Calculated properties

According to PBE0-D3(BJ), the gas-phase reaction Si(SiH3)(OMe)3 → Si(OMe)3 + SiH3 has a Si-Si distance to the leaving ligand in the reactant of 2.338 Å, a total Wiberg-Mayer bond index to the leaving ligand of 0.88, a relaxed force constant of the dissociating bond of 172 N/m and a ΔE_elec for dissociation into unrelaxed fragments of 336 kJ mol⁻¹.